gaseous NiH(iPr-amd)⁺, quartet, cation of: (N,N'-diisopropylacetamidinato)hydridonickel / ωB97X-D3(BJ) (remark: a ground state's spin is unsure) / Hirshfeld charge on Ni: 0.38 e / Hirshfeld atomic charge of the terminal H on the Ni centre: -0.09 e / Hirshfeld partial charge of the N,N'-diisopropylacetamidinate (amd) ligand: 0.71 e / Hirshfeld spin population ρ$_{spin}$(Ni): 1.73 / net Hirshfeld spin population at the lone H ligand of the central Ni: 0.15 / Hirshfeld spin population on the N,N'-diisopropylacetamidinato ligand: 1.12